DFT results

1. corundum (aluminum oxide), complex of Zn at the Al position and an O vacancy, charge +2, spin 1/2, about C1 symmetry, nucleus: Zn with 5 O at 1.90 to 2.01 Å, part of the defect, 2.0 Å from the atom with the most spin: HSE06 hybrid DFT C_Q(⁶⁷Zn) 7.34 MHz, asymmetry of the EFG tensor 0.40, spin-up minus spin-down electron count in the atom's Voronoi cell 0.118 electrons, PAW-sphere s spin population of the atom -0.026 electrons, PAW-sphere p spin population of the atom -0.022 electrons, integrated d spin density inside the atomic PAW sphere 0.175 electrons
2. cubic nickel (Ni) in No. 225, substrate-free layer, 0.8 nm thick, parallel to the (111) plane, conduction along [1-21] at 300 K, 4 atomic planes thick: DFT (PBEsol) (remark: not checked against measurements) Sharvin conductance per unit width with E_F shifted by -0.2 eV 16.2 G₀/nm, Sharvin conductance per unit width with E_F shifted by -0.1 eV 16.1 G₀/nm, Sharvin conductance per unit width with E_F shifted by +0.1 eV 16.1 G₀/nm, Sharvin conductance per unit width with E_F shifted by +0.2 eV 15.8 G₀/nm
3. amorphous ZnSnO3, reaction Zn-O + H2O → Zn-OH + H-O of one molecule with one Zn-O bond, at the bond with the lowest transition state found: rev-vdW-DF2 on r²SCAN+rVV10 geometries (remark: barely checked against measurements; a learned potential made the glass; probably about 0.2 eV too low, to judge by coupled cluster on molecules; the search is unsure in glasses with a metal) barrier height from the molecule's lowest-energy configuration adjacent to the bond 0.48 eV
4. a single Fe adatom at a B step (with a triangular microfacet) of Ru(0001): transition-state theory on PBEsol (remark: the same calculation in r2SCAN+rVV10 missed its lab check on barriers) Γ_hop per path on the terrace at 25 °C 2.2e+07 s⁻¹, Γ_hop per path on the terrace at 100 °C 2.4e+08 s⁻¹, Γ_hop per path on the terrace at 250 °C 3.6e+09 s⁻¹, Γ_hop per path on the terrace at 400 °C 1.6e+10 s⁻¹
5. ordered Hf0.5Zr0.5O2 in No. 7, complex of Sc at the Hf position and W at the Hf position, polar orthorhombic phase, Hf and Zr in alternate (001) planes, charge 0, spin 1/2, about C1 symmetry, nucleus: W with 7 O at 1.94 to 2.23 Å, part of the defect and with the most spin: HSE06 hybrid DFT (remark: transition-metal guests' couplings missed their lab check; much of the isotropic part may be the PAW potential's error; the PAW potential made test molecules' isotropic parts too large; the orbital term is left out, and may be large; the isotropic part lacks core polarization; in a test radical the isotropic part was over 25% off the all-electron value) tungsten-183 isotropic HFCC -177 MHz
6. reconstructed clean C54-TiSi2(001) after adsorption of 7.7 O per nm², reaction O(g) → O(surface), in-plane supercell area: 1.57 nm2: RPBE//r²SCAN+rVV10 (remark: not checked against measurements; a rebuilt layer, which a real surface needn't reach) cumulative average reaction energy up to this coverage, starting from zero -6.43 eV
7. bixbyite indium(III) oxide in No. 206, Tc at the In position, charge +1, spin 3/2, on the In site with 6 O at a mean 2.18 Å, about S6 symmetry, nucleus: In with 6 O at 2.12 to 2.27 Å, 3.35 Å from the atom with the most spin, mean of 6 alike: r²SCAN on HSE06 geometries C_Q(¹¹⁵In) 139 MHz, spin-up minus spin-down electron count in the atom's Voronoi cell 0.011 electrons
8. polar orthorhombic (Pca21) Hf0.5Zr0.5O2 with Pr on 18.8% of the cation sites and compensating vacancies on 4.69% of the O sites, 0 GPa, one Hf13Zr13Pr6O61 quasirandom supercell, spatially uniform +P to −P switching, tetragonal pathway: r²SCAN+rVV10 (remark: not checked against measurements; the polar phase is strongly distorted; the tetragonal structure is distorted; the reversed state isn't stable) barrier toward the tetragonal phase 6.7 meV per formula unit
9. aluminum nitride (AlN), interstitial O atom, defect charge of -2: r²SCAN + T-matrix (remark: not checked against measurements; the defect's scattering is probably a little low; a charged defect's resonance can depend on the cell's size) lowest resonance frequency in phonon scattering from the phase shifts, including broad resonances 4.9 THz
10. trigonal Pd2Al3 in No. 164, cleavage along the (11-20) plane, D5₁₃, cleaved between planes 2.11 Å apart, Pd and Al outermost on both faces: r2SCAN meta-GGA rigid-body separation energy E_sep at a crack opening of 0.15 Å 0.094 J/m^2, rigid-body separation energy E_sep at a crack opening of 0.3 Å 0.315 J/m^2, rigid-body separation energy E_sep at a crack opening of 0.45 Å 0.600 J/m^2, rigid-body separation energy E_sep at a crack opening of 0.6 Å 0.909 J/m^2, rigid-body separation energy E_sep at a crack opening of 0.8 Å 1.312 J/m^2, rigid-body separation energy E_sep at a crack opening of 1.05 Å 1.758 J/m^2
11. aqueous-phase ligand exchange [Mn(C2O4)(H2O)4] + C2O4²⁻ → [Mn(C2O4)2(H2O)2]²⁻ + 2 H2O, ligand, in any protonation state: oxalate: PBE0-D3(BJ)/SMD//B3LYP-D4 with no outer waters (remark: the same calculation in ωB97M-V/SMD missed its lab check; the method's mean absolute error on like measurements is 10.0 log units) log K for binding at 25 °C 8.3
12. nitrogen incorporated in place of oxygen in a low-density amorphous InGaZnO4 network (mass density 4.75 g/cm³), original O-site coordination: 1 Ga + 2 In at 1.84, 2.04 and 2.11 Å, respectively: HSE06 hybrid DFT (remark: a learned potential made the glass; not checked against measurements, and a related check on crystals missed; one site in one model) (+/-) transition level above the valence band 1.93 eV
13. amorphous In-Ga-Zn oxide (In:Ga:Zn = 5:1:6), Zn atom (bonded to 4 O; 3.78 Å from the defect) at an O vacancy (charge +2; the missing O was bonded to 2 In and 1 Ga; nearest metals Ga at 1.8 Å, In at 2.4 Å, In at 2.6 Å, Zn at 3.2 Å and In at 3.5 Å): r2SCAN meta-GGA (remark: not checked against measurements; a learned potential made the glass; without the cell's charged background, about 0.2 eV higher per unit of positive charge; with the core hole its sign may differ) ΔE_B(Zn 1s, initial state) with respect to the pristine-film Zn average 0.08 eV, Zn 1s binding energy shift without final-state effects, relative to the same atom in the absence of the defect 0.11 eV
14. sphalerite-type ZnS(110) with a 2:1 mix of molecular and dissociated (SH + H) H2S, totaling one molecule per surface Zn, gain peak (mostly the less bonded S-H stretch of hydrogen-bonded SH2 bonded to Zn; the lower in wavenumber of 2 such) in the infrared difference spectrum (after less before, reacting groups only, field normal to the surface, 20 cm-1 line width) of the step S-H* + SiMe3(NMe2) → S-SiMe3* + HNMe2, slab model with a cell area of 1.2 nm²: r²SCAN+rVV10 (remark: not checked against measurements; the product may have lower forms) IR band strength gained per cell, quoted for a single line with the same peak height 21 km/mol
15. initially bare MgO(100), with O replaced by 2 Cl at 2.8 per nm², recoil ejection of Mg from the surface, Mg launched straight out along the surface normal, 1×Mg-O + 3×Mg-Cl bonds, 0.40 Å under the highest atom, A = 1.41 nm², T = 0 K: r²SCAN molecular dynamics (remark: not checked against measurements; from the kinematics of one elastic head-on hit from behind, so not a sputtering threshold) min. He ion impact energy for threshold recoil 21.8 eV, min. Ne ion impact energy for threshold recoil 10.7 eV, min. Ar ion impact energy for threshold recoil 11.3 eV, min. Kr ion impact energy for threshold recoil 15.2 eV, min. Xe ion impact energy for threshold recoil 20.1 eV, threshold electron energy for knock-on ejection 106 keV
16. monoclinic hafnia, complex of Ti at the Hf position and an interstitial H atom, N↑ − N↓ equivalent to 1 μB at q = 0 and 0 μB at q = -1, higher-lying local minimum at q = 0: r2SCAN meta-GGA (remark: one charge is never the lowest (negative U); such values missed their lab check) reorganization energy in charge state 0, from the optimized geometry of charge state -1 2.62 eV
17. rutile titania in No. 136, Pt at the Ti position, charge +2, spin 1, about C1 symmetry, nucleus: O with 3 Ti at 1.91 to 2.00 Å, 2.76 Å from the atom with the most spin: HSE06 hybrid DFT ¹⁷O hyperfine coupling (A_xx + A_yy + A_zz)/3 -2.28 MHz, anisotropic ¹⁷O hyperfine coupling constant b (A∥ = a + 2b) -1.70 MHz, C_Q(¹⁷O) 1.84 MHz, asymmetry of the EFG tensor 0.86, spin-up minus spin-down electron count in the atom's Voronoi cell 0.022 electrons, PAW-sphere s spin population of the atom 0.001 electrons
18. dehydrated a-SiO2 surface carrying free OH groups (1.4 per nm²) alongside strained, exposed Si atoms, C atom (bonded to 3 H and C; one of 4 alike) of intact adsorbed Zr(NEtMe)4, surface concentration Γ = 0.69 nm⁻²: r²SCAN on r²SCAN+rVV10 geometries (remark: one small patch, and a learned potential made the glass; the surface is metastable, as it has a lower form; at best metastable, as a reacted form is lower) Bader atomic charge q(C) in the electronic ground state 0.00 e, QTAIM charge of C in the presence of the core hole, including the hole's charge -1.12 e, extra electrons in the adsorbate's Bader volumes with the core hole relative to the ground state (overestimate of charge transfer) 0.07, range (max − min) of C 1s shifts over like atoms in the initial-state approximation 0.25 eV
19. CuAu-I ordered In0.5Ga0.5As in No. 115, Ag at the Ga position, q = 0, mostly random alloy modeled by alternating In/Ga (001) layers: r2SCAN meta-GGA (remark: the ground state's spin is unsure) 3-atom average QTAIM charge for the lower-valued of 2 kinds of As site 2.6 Å from the defect centre -0.58 e, Bader charge on a single As atom at 2.6 Å from the defect centre, the higher of 2 distinct values there -0.54 e, q_Bader(In) averaged over 6 atoms 4.1 Å from the defect center 0.70 e, q_Bader(In) averaged over 2 atoms 4.2 Å from the defect center 0.70 e, Bader charge of one Ga atom 4.2 Å from the defect center 0.67 e, q_Bader(Ga) averaged over 3 atoms 4.3 Å from the defect center 0.67 e
20. Ge(100)-(2×1), with one OH and one H on each dimer, and every OH on the same side of the row, O atom (bonded to 2 Ge of the surface) of reacted O3 (split into O (on Ge) and O2 (on Ge)), coverage 0.78 per nm²: r²SCAN ΔSCF on r²SCAN+rVV10 geometries (remark: other products may be lower) O 1s BE (vs. E_vac of the adsorbate-free surface, one-point calibration to experiment) 535.03 eV
21. clean (110) surface of AlAs, reaction GaCl3(g) → GaCl2* + Cl* (dissociative adsorption; GaCl2 goes to the As atom and Cl to the Al atom) at two bonded surface atoms (bare Al and bare As), computational cell spanning 1.36 nm^2: transition-state theory on RPBE//r²SCAN+rVV10 (remark: r2SCAN+rVV10 missed its lab check on barriers; the saddle may be that of another motion) common logarithm of the rate coefficient in s⁻¹ for reaction from the adsorbed state at T = 400 °C 9.7, common logarithm of the rate coefficient in s⁻¹ for reaction from the adsorbed state at T = 550 °C 10.3, common logarithm of the rate coefficient in s⁻¹ for reaction from the adsorbed state at T = 700 °C 10.7
22. Si0.5Ge0.5(100)-(2×1), with one H on each dimer atom, etch step (*Ge)(*Si)(*SiH)GeH + H2O2(g) → (*Ge)(*SiH)GeH(OH) + *Si(OH) (H2O2 breaking the Ge-Si back bond), at the Ge that starts bonded to H at 1.54, Si at 2.40, Si at 2.46 and Ge at 2.44 Å, whose 2.40 Å bond breaks, 1.22 nm² cell: HSE06-D3(BJ)//r²SCAN+rVV10 (remark: not checked against measurements; one random arrangement of the alloy) energy of reaction (infinitely separated reactants to product) -3.37 eV
23. manganese-doped silicon (Fd-3m) with a substitutional dopant concentration of 3.9×10²⁰ cm⁻³ (0.781 at.%), periodically repeated neutral dopants, lattice constants fixed at the undoped r2SCAN values, no SOC: TASK on r²SCAN geometries (remark: not checked against measurements; its carriers are neither clearly free nor bound) dopant-induced CB edge shift (host-core reference) 0.033 eV, Bloch character retained by the conduction band edge 97 %, Mn character of the CBM 3.2 %, CBM spin splitting (minority − majority) -0.033 eV
24. Al at the coincidence interface of Ir(111) with Al-terminated α-Al2O3(0001), substituting on the most open Ir site, one solute atom per 0.77 nm², matched at 3:1 surface cells, rotated by 30°, Al2O3 strained by -1.1% and -1.1%: r2SCAN meta-GGA (remark: not checked against measurements; an idealized interface, with no sites tried inside the Al2O3; the cell's two interfaces act on each other across the thin layer) segregation energy from substitutional solution in bulk iridium (negative when the solute is bound) -0.22 eV
25. amorphous In-Ga-Zn oxide (In:Ga:Zn = 3:2:1), H atom (neighbours In at 1.79 Å (which has 5 O), Ga at 1.97 Å (4 O), Zn at 2.00 Å (4 O); nearest O at 2.16 and 2.42 Å) at interstitial H (charge -1; as H on metal; nearest metals In at 1.8 Å, Ga at 2.0 Å, Zn at 2.0 Å, Ga at 2.8 Å and Ga at 3.1 Å): r2SCAN meta-GGA (remark: such values missed their lab check, which had only other elements; a learned potential made the glass; usually not the lowest form at this charge) C_Q(²H) 0.052 MHz, asymmetry η_Q of the quadrupole coupling tensor 0.55
26. tetragonal Ru2Al3 in No. 139, interstitial Ar atom, at 1 bar Ar, assuming no compound formation: RPBE on rescaled r²SCAN geometries (remark: not checked against measurements; the small cell strains the interstitial, raising its energy) log₁₀ c_eq (dissolved Ar atoms per host atom, T = 100 °C) -157.2, log₁₀ c_eq (dissolved Ar atoms per host atom, T = 400 °C) -90.4, log₁₀ c_eq (dissolved Ar atoms per host atom, T = 800 °C) -59.4
27. amorphous ternary oxide containing gallium and zinc in a mole ratio of 5 to 1, Zn atom (neighbours O at 1.98, 1.99, 1.99 and 2.03 Å; nearest metal Ga at 3.06 Å), no defects, quench #3: LAK ΔSCF on r²SCAN geometries (remark: not checked against measurements; a learned potential made the glass) Zn 2p binding energy relative to the average for zinc in the defect-free film -0.06 eV
28. Ce-substituted wurtzite Zn0.67Mg0.33O (cation-site fraction 4.17%) with compensating cation vacancies (cation-site fraction 4.17%), unstressed, one Zn28Mg16Ce2O48 SQS, uniform polarity inversion across the flat-layer hexagonal state: HSE06 on r²SCAN+rVV10 geometries (remark: not checked against measurements) polarization reversal barrier 50.6 meV per formula unit
29. reaction RuCp2* → Ru(Cp)* + (Cp)* on Al-terminated RuAl(100) precovered with 14.9 Al per nm², periodic surface cell of 1.61 square nanometres: harmonic transition-state theory on RPBE//rev-vdW-DF2 (remark: the layer is metastable; DFT didn't follow the whole path; may be too fast, as any rise to the separated fragments isn't counted; the reactant is unbound in this method, so this means little) log10 of the forward rate coefficient in s⁻¹ at 200 °C 12.0, log10 of the forward rate coefficient in s⁻¹ at 300 °C 12.2, log10 of the forward rate coefficient in s⁻¹ at 400 °C 12.3
30. silicon (Si), complex of substitutional Ge and substitutional Zn, net magnetization 1 μB (q = -1), 0 μB (q = -2): HSE06 + one-dimensional multiphonon theory (remark: the carrier changes its orbital on the way; such values missed their lab check badly, and real capture can be far faster) direct multiphonon-emission cross section for conduction-band electron capture at 300 K, q = -1 1.7e-18 cm², direct multiphonon-emission cross section for conduction-band electron capture at 150 K, q = -1 1.5e-19 cm², direct multiphonon-emission cross section for conduction-band electron capture at 450 K, q = -1 5.1e-18 cm², direct multiphonon electron capture coefficient at 300 K for the defect in charge state -1 3.5e-11 cm³/s, apparent activation energy for thermally activated electron capture, from σ_n(T) near 300 K, capture at charge -1 0.08 eV
31. o-phase Hf0.5Zr0.5O2(100) on an amorphous SiO2 layer, Zr atom (bonded to 6 O at 2.02 to 2.33 Å; 2.3 Å from the defect's centre; 1.5 Å into the orthorhombic Hf0.5Zr0.5O2 from the interface) at an O vacancy (charge 0; 0.4 Å into the orthorhombic Hf0.5Zr0.5O2 from the interface) in a stack: HSE06 ΔSCF (remark: atoms' shifts narrowly missed their lab check; one small model of the interface; the alloy is an ordered stand-in) Zr 3d XPS shift relative to the mean line of pristine orthorhombic Hf0.5Zr0.5O2 0.13 eV
32. hafnon (hafnium orthosilicate), complex of N at the O position and antisite Si on the Hf sublattice, charge -1, atom: Si with 1 N at 1.71 Å, 4 O at 1.74 to 2.06 Å and 1 Si at 2.61 Å, part of the defect: r²SCAN ΔSCF (remark: such values missed their lab check; the frozen core may make Si's shifts 10 to 20% too large) Si 2p core-level shift relative to the perfect crystal 1.16 eV, initial-state component of the silicon 2p XPS chemical shift, referenced to the defect-free host 1.60 eV, core-hole screening component of the silicon 2p XPS chemical shift vs. the defect-free crystal -0.44 eV